## (110) RuNiAl2 surface (P4/mmm, #123), 12.6 Å film
LDA (VWN) results
DOS within ~0.2 eV of EF: 0.474 states/eV per atom

## (010) NiSi surface (Pmmn, #59), 9.9 Å film
PW91 results
DOS within ~0.2 eV of EF: 0.379 states/eV per atom

## (11-20) TaSiC2 surface (P3m1, #156), 4.8 Å film
PBE results
DOS within ~0.2 eV of EF: 0.281 states/eV per atom

## AuNiPdSn (P3m1), (11-20) surface, 8.0 Å film
r²SCAN results
remark: doubtful
DOS within ~0.2 eV of EF: 0.492 states/eV per atom

## ScRuGe (P-62m, #189)
PBEsol results
DOS within ~0.2 eV of EF: 0.298 states/eV per atom

## BeHg2Zn (P21), (001) surface, 6.3 Å film
PBE+D3(BJ) results
DOS within ~0.2 eV of EF: 0.465 states/eV per atom

## YInCl2 (R3m, #160), ultrathin sheet, 3 layers
PBE+D3(BJ) results
DOS within ~0.2 eV of EF: 1.009 states/eV per atom

## (010) ZrNb3 surface (Cmmm, #65), 12.0 Å film
PBEsol results
remark: doubtful
DOS within ~0.2 eV of EF: 1.531 states/eV per atom

## (001) Ta2TiC3 surface (Immm, #71), 4.7 Å film
PBEsol results
DOS within ~0.2 eV of EF: 0.691 states/eV per atom

## WGe2 (I4/mmm), (110) surface, 9.4 Å film
PBE results
DOS within ~0.2 eV of EF: 0.640 states/eV per atom

## InBAsBi (R3m), (11-20) surface, 6.2 Å film
WC results
remark: doubtful
DOS within ~0.2 eV of EF: 0.270 states/eV per atom

## HfTiSi4 (F222), (110) surface, 8.5 Å film
PBE results
DOS within ~0.2 eV of EF: 0.615 states/eV per atom